3C-carborundum (space group F-43m), silicon self-interstitial, 3C polytype, charge +2, spin 1, about C3v symmetry, nucleus: C with 5 Si at 1.83 to 2.01 Å, 1.83 Å from the atom with the most spin, mean of 3 alike | HSE (remark: the ground state is unsure; the cell is far too small for this state) | smallest-magnitude principal value of the ¹³C hyperfine tensor: 26.5 MHz | ¹³C hyperfine principal value A_2 (intermediate in magnitude): 26.6 MHz | ¹³C hyperfine principal value A_zz (largest in magnitude): 26.9 MHz | core polarisation term of the ¹³C isotropic HFCC: 1.22 MHz
C (space group Fd-3m), Nb on C's site, charge -1, spin 1, about Td symmetry, nucleus: C with 4 C at 1.54 to 1.56 Å, 2.96 Å from the atom with the most spin, mean of 12 alike | HSE | smallest-magnitude principal value of the ¹³C hyperfine tensor: 0.72 MHz | ¹³C hyperfine principal value A_2 (intermediate in magnitude): 0.79 MHz | ¹³C hyperfine principal value A_zz (largest in magnitude): 2.54 MHz | core polarisation term of the ¹³C isotropic HFCC: 0.21 MHz